At the r2SCAN ΔSCF on HSE06 geometries level, an Al atom (bonded to 5 O at 1.76 to 2.17 Å; 5.2 Å into the amorphous Al2O3 from the interface) in a stack of Al2O3 on arsenic-terminated (001) In0.5Ga0.5As (remark: atoms' shifts narrowly missed their lab check; one small model of the interface; the alloy is an ordered stand-in; the frozen core made Al's shifts 12% off in test molecules) shows a core-level Al 2p binding-energy shift (relative to the mean line inside the amorphous Al2O3) of -0.04 eV.
According to scalar-relativistic CCSD(T), an isolated system of one neutral zinc atom and one neutral bismuth atom (lowest state found, referenced to the free atoms) (remark: not checked against measurements; lacks spin-orbit coupling, which matters here) has an interaction energy (1.1 Å apart) of 132.2 eV, an interaction energy (1.2 Å apart) of 83.95 eV, an interaction energy (1.3 Å apart) of 53.86 eV, an interaction energy (1.4 Å apart) of 34.91 eV, an interaction energy (1.5 Å apart) of 22.76 eV and an interaction energy (1.6 Å apart) of 14.88 eV.
According to RPBE//r2SCAN+rVV10, the reaction H* + H* → H2(g) (recombinative desorption) at the two atoms of one dimer (Si-H and Si-H) on H-covered Si0.25Ge0.75(001) 2×1 surface, epitaxially strained by −3.0% to match Si (surface cell area 2.36 nm²) (remark: r2SCAN+rVV10 missed its lab check on barriers; one random arrangement of the alloy) has an activation barrier of 2.47 eV and a reverse barrier (from the adsorbed products) of 0.76 eV.
At the rev-vdW-DF2 level, O loss from CH3C(O)2CHC(CH3)O* to give acac* + O* on Co(0001) (acac: acetylacetonate) (remark: this method missed its lab check) shows an activation barrier from the adsorbed reactant of 0.10 eV.
According to r2SCAN+rVV10//rev-vdW-DF2, SiOH(ads) on Ru(10-15) (remark: the same calculation in rev-vdW-DF2 missed its lab check) has a formation energy (against H2O(g), SiH4(g) and H2(g)) of -3.56 eV.
At the PBEsol ΔSCF on r2SCAN+rVV10 geometries level, a surface Mg atom (bonded to 5 O, and to Cl of the adsorbate; 0.1 Å above the adsorbate-free surface's top heavy atom) beside intact adsorbed MoO2Cl2 on bare MgO (100) substrate (adsorption density 0.71 nm⁻²) (remark: its lab check passed, but had no case like this; its calibration, in a metal, may not carry over; a bond of the surface opens) shows a core-level Mg 2p3/2 binding energy (from the vacuum level of the adsorbate-free surface, calibrated to one measured line) of 53.66 eV.
At the r2SCAN+rVV10 level, a free-standing (110) film of 16 cation layers cut from zinc blende (F-43m) GaN (indexed on a 4.5 × 4.5 × 4.5 Å cell, bare) (remark: not checked against measurements) shows a mean cation Bader charge in cation layer 1 (counted from the surface, mean of both faces) of 1.52 e, a mean cation Bader charge in cation layer 2 (counted from the surface, mean of both faces) of 1.60 e, a mean cation Bader charge in cation layer 3 (counted from the surface, mean of both faces) of 1.60 e, a mean cation Bader charge in cation layer 4 (counted from the surface, mean of both faces) of 1.61 e, a mean cation Bader charge in cation layer 5 (counted from the surface, mean of both faces) of 1.61 e and a mean cation Bader charge in cation layer 6 (counted from the surface, mean of both faces) of 1.61 e.
At the r2SCAN+rVV10 level, Mo_3/SiO2(101) (α-cristobalite, 2.4 OSiMe3 nm⁻², 2.4 OH nm⁻²) (remark: this method missed its lab check; reactions weren't searched for, so a lower one may exist) shows an energy of a form that breaks surface bonds, relative to the lowest intact form of -2.12 eV.